DFT results

[optB88-vdW] CuInSTe in R3m: V/N = 27.0 Å³/atom
[HSEsol] trigonal Al1 Co7 Ni1 Ta3 in No. 156 (remark: doubtful: the cell isn't fully relaxed): magnetic moment = 1.22 μ_B/atom
[r²SCAN] orthorhombic Ru6 Si5 W1 in No. 65: E_f = -0.41 eV per atom
[LDA] trigonal Mn1 O6 S1 Sr1 in No. 149 (remark: doubtful: it includes the strain energy of another functional's geometry): E_f = -2.10 eV per atom
[HSE06] rhombohedral Cr2 In1 O6 Ta1 in No. 146 (remark: doubtful: this method may have relaxed the cell to another structure than the given one): V/N = 11.7 Å³/atom
[PET-OMat-S (machine-learned potential)] CaMnAs in P4/nmm, at 4.5 GPa: elastic stiffness coefficient c44 = 51.89 GPa, ν_VRH = 0.253, polycrystalline longitudinal elastic wave velocity vl = 5.452 km s⁻¹, transverse elastic wave velocity in the polycrystal = 3.133 km s⁻¹, θD from the mean sound velocity = 395.3 K
[LDA] orthorhombic Mg1 N1 O1 Sc1 in No. 57, at 6 GPa: theoretical band-gap energy = 1.37 eV
[SevenNet-0 (machine-learned potential)] monoclinic Bi1 Sc4 Se3 in No. 13: highest phonon frequency at q = 0 for the cell used in the calculation = 220.9 1/cm, configurational energy (I4/mmm ordering taken as zero) = -52.38 meV per atom
[PET-MAD-S 1.6 (machine-learned potential)] orthorhombic As1 Cu3 Te4 in No. 31: polycrystalline shear modulus in the Voigt-Reuss-Hill approximation = 19.47 GPa, modulus of elasticity (Hill average) = 51.98 GPa, ν_VRH = 0.335, polycrystalline longitudinal elastic wave velocity vl = 3.604 km s⁻¹, transverse elastic wave velocity in the polycrystal = 1.795 km s⁻¹, θD from the mean sound velocity = 200.7 K
[HSE06] Li6MoO6 in R-3: theoretical band-gap energy = 4.20 eV
[OFR2] tetragonal C1 Fe1 La1 N1 in No. 129, at 10 GPa: V/N = 11.5 Å³/atom
[EAM (force field)] tetragonal Mo4 Ti3 in No. 139: lowest zone-center optical phonon frequency (negative if imaginary) = 94.07 1/cm
[MACE-MPA-0 (machine-learned potential)] Ni3AgSb2Bi in Cm: V/N = 18.7 Å³/atom
[r²SCAN] monoclinic Mn2 Ni1 O6 Rb4 in No. 12: maximum local spin moment = 3.590 μ_B
[r2SCAN+D3(BJ)] triclinic C12H12P2S2 in No. 2, at 3 GPa: theoretical minimum direct energy gap = 1.846 eV
[PBEsol] rhombohedral Al1 O6 Y3 in No. 146: a = 5.520 Å, unit cell dimension c = 14.17 Å, density = 5.191 g/cm3, average nearest-neighbour interatomic distance = 2.031 Å, shortest Al nearest-neighbour distance = 1.938 Å, longest Al bond length in the first coordination shell = 1.981 Å